Computed values

At the r²SCAN level, ScMg₂Rh in I4/mmm, No. 139 shows a Sc–Rh nearest-neighbor distance of 2.69 angstrom, a Mg–Rh nearest-neighbor distance of 2.76 angstrom and a closest Mg–Mg contact distance of 3.16 angstrom. At the r²SCAN level, TiZn5 in Immm shows a closest Zn–Zn contact distance of 2.46 angstrom and a Ti–Zn nearest-neighbor distance of 2.78 angstrom. According to r2SCAN+rVV10, C₁₆H₂₄MnN₆O₁₀S₄ in P-1, No. 2 has a H–O nearest-neighbor distance of 0.98 angstrom, a N–H nearest-neighbor distance of 1.01 angstrom, a H–C nearest-neighbor distance of 1.08 angstrom, a N–C nearest-neighbor distance of 1.28 angstrom, a closest C–C contact distance of 1.39 angstrom and an O–S nearest-neighbor distance of 1.46 angstrom. According to r²SCAN, FeNi₄Rh in P6/mmm, No. 191 has a closest Ni–Ni contact distance of 2.32 angstrom and a Fe–Rh nearest-neighbor distance of 2.48 angstrom. At the r2SCAN+U level, NiPa₄O₁₀ in P-1, No. 2 shows a Pa–O nearest-neighbor distance of 2.23 angstrom and a Ni–O nearest-neighbor distance of 2.25 angstrom. At the r2SCAN+rVV10 level, Sr₃Pa₂MgP₆ in C2/m, No. 12 shows a Pa–P nearest-neighbor distance of 2.76 angstrom, a Mg–P nearest-neighbor distance of 2.85 angstrom and a Sr–P nearest-neighbor distance of 3.03 angstrom. At the r²SCAN level, La₂GaAl₃ in Fmmm, No. 69 shows a Ga–Al nearest-neighbor distance of 2.52 angstrom and a La–Al nearest-neighbor distance of 3.38 angstrom. According to r2SCAN+rVV10, CdTe in P42/mnm has a Cd–Te nearest-neighbor distance of 2.80 angstrom.